crystal; method; remark; ΔEr (each adsorbed species calculated separately) [eV]
the reaction SiH3F* → SiH2F* + H* on Si/Ti-terminated C54-TiSi2(131) (axes a < b < c); r²SCAN+rVV10//rev-vdW-DF2; not checked against measurements; -0.60
the reaction Hf(HN(CH3)2)(NH2)* → Hf(NH2)* + HN(CH3)2* on Hf/N-terminated HfN(100); RPBE//rev-vdW-DF2; "this method puts whole depositions too far uphill; the program warned about an electronic state"; 0.41